crystal & system & functional & remark & QTAIM charge of the attacked Ga center [e] & net atomic charge of the leaving O from Bader analysis [e] \\
\hline
a-InGaZnO4 & reaction Ga-O + H2O → Ga-OH + H-O of one molecule with one Ga-O bond, at one 1.87 Å bond picked as typical, with the attacked Ga bonded to 5 O, and the leaving O to 1 Ga, 2 Zn and 1 In at angles of 103°, 106° and 131° to the bond, before the molecule comes & r²SCAN+rVV10 & a learned potential made the glass & 1.92 & -1.30 \\